DFT results

Crystal & Space group & Case & Functional & Remark & Result \\
\hline
amorphous mixed oxide of indium, gallium and zinc in the atomic proportions 2:1:1 & - & O atom (neighbours Ga at 1.81 Å (which has 3 O), In at 2.11 Å (5 O), In at 2.16 Å (7 O); 2.25 Å from the defect) at an O vacancy holding one H (charge 0; as H on metal; the missing O was bonded to 3 In and 1 Ga; nearest metals In at 1.8 Å, In at 2.4 Å, Ga at 2.5 Å, In at 3.5 Å and In at 3.6 Å) & HSE06 on r2SCAN geometries & a learned potential made the glass; this form is never the stable one in HSE06 & site-projected s spin magnetisation (PAW sphere) 0.005 electrons; p-orbital spin population in the atom's PAW sphere 0.079 electrons \\
O2 adsorbed on Ni/Si-terminated NiSi(010) (axes b < a < c) & - & - & detailed balance with unit sticking on RPBE//rev-vdW-DF2 & the same calculation in rev-vdW-DF2 missed its lab check on binding energies; some starts fell apart, so it may be short-lived & log10 of the desorption rate constant in s⁻¹ at 200 °C -10.4; log10 of the desorption rate constant in s⁻¹ at 300 °C -5.7; log10 of the desorption rate constant in s⁻¹ at 400 °C -2.5 \\
α-quartz SiO2 & P3221 & S migration by the vacancy mechanism, path: the lowest for long-range travel along one line, on O's site, paired with a vacancy of O, charge 0 & HSE06 & not checked against measurements & migration barrier 5.08 eV \\
B2 RhGa & Pm$\bar{3}$m, no. 221 & r2SCAN structure & r2SCAN & - & ⟨v$_{F}$⟩ 8.13 ×10⁵ m/s \\